Computed values

| Compound | Space group | Method | Result |
|---|---|---|---|
| Bi2 Mg1 O6 Ti1 | R3, No. 146 | r²SCAN shifted to the HSE06 gap | refractive index at 589 nm (across c) 2.48; refractive index at 589 nm (along c) 2.37 |
| Ba2LaGaSe5 | P-1 | r²SCAN+rVV10 shifted to the HSE06 gap | refractive index at 589 nm (at 31° from a) 2.53; refractive index at 589 nm (at 46° from c) 2.54; refractive index at 589 nm (along b) 2.59 |
| U(PO4)(OH) | Cmce | r²SCAN+U shifted to the HSE06 gap | refractive index at 589 nm (along a) 1.76; refractive index at 589 nm (along b) 1.82; refractive index at 589 nm (along c) 1.82 |
| CaV2O(PO4)2 | Pnma | r²SCAN+U shifted to the HSE06 gap | refractive index at 589 nm (along a) 1.85; refractive index at 589 nm (along b) 1.82; refractive index at 589 nm (along c) 1.81 |
| K2Ce2SnSe6 | C2/m | r²SCAN+rVV10 shifted to the HSE06 gap | refractive index at 589 nm (nearly perpendicular to the ab plane) 2.53; refractive index at 589 nm (along b) 2.75; refractive index at 589 nm (at 4° from a) 2.80 |
| O5 Sb1 Tl5 | Cmc2_1, No. 36 | r²SCAN shifted to the HSE06 gap | refractive index at 589 nm (along a) 2.80; refractive index at 589 nm (along b) 2.84; refractive index at 589 nm (along c) 2.77 |
| Ba1 Rb2 Se4 Sn1 | I-42m, No. 121 | r²SCAN+rVV10 shifted to the HSE06 gap | refractive index at 589 nm (across c) 2.39; refractive index at 589 nm (along c) 2.46 |
| Br3 O1 U1 | C2/m, No. 12 | r²SCAN+rVV10 shifted to the HSE06 gap | refractive index at 589 nm (nearly perpendicular to the ab plane) 2.06; refractive index at 589 nm (along b) 2.18; refractive index at 589 nm (at 10° from a) 2.37 |
| Bi1 Ca1 N1 Sr2 | P4/mmm, No. 123 | r²SCAN+rVV10 shifted to the HSE06 gap | refractive index at 589 nm (across c) 3.59; refractive index at 589 nm (along c) 3.46 |
| Cu2 Si1 Te3 | Cc, No. 9 | r²SCAN+rVV10 shifted to the HSE06 gap | refractive index at 589 nm (at 9° from c) 2.95; refractive index at 589 nm (along b) 3.26; refractive index at 589 nm (nearly perpendicular to the bc plane) 3.71 |
| Pt1 S4 Ti1 | C2/m, No. 12 | r²SCAN+rVV10 shifted to the HSE06 gap | refractive index at 589 nm (along b) 2.13; refractive index at 589 nm (at 37° from a) 3.41; refractive index at 589 nm (at 12° from c) 4.05 |
| Bi1 F8 Ta1 | P2_1/m, No. 11 | r²SCAN+rVV10 shifted to the HSE06 gap | refractive index at 589 nm (at 5° from c) 1.63; refractive index at 589 nm (nearly perpendicular to the bc plane) 1.65; refractive index at 589 nm (along b) 1.67 |
| F6 Li1 Pd1 Zn1 | P4_2nm, No. 102 | r²SCAN shifted to the HSE06 gap | refractive index at 589 nm (across c) 1.76; refractive index at 589 nm (along c) 1.77 |
| Mo2 O8 Pb1 Sr1 | I-4m2, No. 119 | r²SCAN shifted to the HSE06 gap | refractive index at 589 nm (across c) 2.00; refractive index at 589 nm (along c) 2.14 |
| Pr1 S6 Tm3 | P2_1/m, No. 11 | r²SCAN shifted to the HSE06 gap | refractive index at 589 nm (at 10° from a) 2.64; refractive index at 589 nm (along b) 2.67; refractive index at 589 nm (at 29° from c) 2.68 |
| Cu2 La4 Mo1 O12 Zn1 | C2/m, No. 12 | r²SCAN shifted to the HSE06 gap | refractive index at 589 nm (along a) 1.99; refractive index at 589 nm (perpendicular to the ab plane) 2.05; refractive index at 589 nm (along b) 2.06 |